Simulation summary

compound  space group  system  method  remark  result
Sc3Ga5O12  Ia-3d  -  HSE06, of the electrons alone, at long wavelengths  -  refractive index 1.976; birefringence 0.000
Hf2TaSi2  P4/mbm  -  r²SCAN  -  volume 17.1 Å³ per atom
Lu2CdO4  Fd-3m  (100) surface  r²SCAN  -  surface energy 1.21 J/m²
SrGd2O4  Pnma  Cl at an interstitial site  r²SCAN  with one O atom pushed out of its site, with the framework broken  binding energy of one added Cl atom -1.62 eV